Compound, Space group, Functional, Bulk modulus K [GPa], observed
HfGeO₄ (hafnium germanate), Cmmm, MACE-MPA-0 (machine-learned potential), 195, HfGeO4 (I41/a): bulk modulus = 242 GPa
BeCd₂HgS₄, Pmm2, MACE-MPA-0+D3(BJ) (machine-learned potential), 61, -